Computed values

HSE06 run on AlN (space group P42/mnm), Ti on Al's site finished: (1+/0) CTL above the VBM = 3.35 eV, donor ionization energy (1+/0) = 1.86 eV, acceptor ionization energy (0/1-) = 5.01 eV, (0/1-) CTL below the CBM = 0.20 eV